hybrid DFT (HSE06) gives the (11-20) surface of Pt2AuCu (P63/mmc) (4.1 Å film) a work function of 4.76 eV.

DFT-PBEsol gives the (100) surface of TaNb6Mo2 (C2/m) (4.9 Å film) a work function of 3.64 eV.

DFT (LDA) gives a (100) film of HfZrTa2Si2 (about 8 Å thick, with Mo for the outermost Ta) (remark: doubtful) a work function of 4.48 eV.

DFT-PBEsol gives tetragonal Fe2Co2Ni(110) (I4mm) (thickness t = 6.9 Å) a work function of 4.76 eV.

DFT (r2SCAN) predicts that the (0001) surface of Co2AlGe2 (P-3m1) (14.1 Å film) has a work function of 4.91 eV.

hybrid DFT (HSE06) predicts that orthorhombic AuCuZn2(100) (Pmmn) (thickness t = 11.0 Å) has a work function of 4.68 eV.

DFT (LDA) predicts that monoclinic HfTiGe4(110) (C2/m) (thickness t = 11.8 Å) has a work function of 4.54 eV.

DFT (LDA) predicts that a (111) film of Pt (roughly 9 Å in thickness, outermost Pt sites occupied by Pd) has a work function of 5.59 eV.

DFT (r2SCAN) gives a (001) film of BaSr (about 10 Å thick) a work function of 2.41 eV.

r2SCAN+rVV10 gives a sheet of FePd2O6 (remark: doubtful: the cell's symmetry or starting geometry may have kept it from a lower structure) a work function of 7.22 eV.

r2SCAN+D3(BJ)+SOC predicts that trigonal Mg2YAs2(10-11) (P-3m1) (thickness t = 13.1 Å) has a work function of 2.35 eV.

hybrid DFT (HSE06) gives rhombohedral Au6AgSn8(11-20) (R-3) (thickness t = 8.1 Å) a work function of 4.31 eV.

TM gives As_{S} (site 2 of 3) in a sheet of HfPt2S3Se3 (sublattice concentration 1/9) (remark: doubtful) a work function of 5.65 eV.

vdW-DF-cx gives tetragonal HfCuGe2(100) (P4/nmm) (thickness t = 7.5 Å) a work function of 4.31 eV.

vdW-DF-C09 gives tetragonal LaYAuZn(110) (P4mm) (thickness t = 7.7 Å) a work function of 2.58 eV.

hybrid DFT (HSE06) gives the (001) surface of Pt2Ni5 (C2/m) (5.7 Å film) (remark: doubtful) a work function of 4.13 eV.

MVS predicts that a (101) film of WGe2 (ca. 12 Å thick) has a work function of 5.08 eV.

DFT (r2SCAN) predicts that orthorhombic IrIn3(100) (Pnma) (thickness t = 11.2 Å) has a work function of 4.36 eV.

DFT-PBEsol predicts that the (100) surface of PbFCl-type CeOCl (P4/nmm) (4.0 Å film) has a work function of 3.21 eV.

optB88-vdW gives cubic TiNb2Mo(110) (Fm-3m) (thickness t = 9.1 Å) a work function of 4.58 eV.

MGGAC gives cubic TaIrZn2(110) (F-43m) (thickness t = 10.9 Å) a work function of 4.76 eV.

DFT (r2SCAN) gives rhombohedral Zn3Al(11-20) (R-3m) (thickness t = 4.2 Å) a work function of 4.34 eV.

EV93 gives a (100) film of Zn2In3 (roughly 11 Å in thickness, outermost In sites occupied by Al) a work function of 3.87 eV.

hybrid DFT (HSE06) predicts that tetragonal Pt4Cu3Sn(100) (I4/mmm) (thickness t = 8.0 Å) (remark: doubtful) has a work function of 4.92 eV.